First-principles data

compound	symmetry	functional	n_o(589 nm)	n (E ∥ c, λ = 589 nm)
RbVCl2F	P4/mmm	r2SCAN+U shifted to the HSE06 gap	1.74	1.65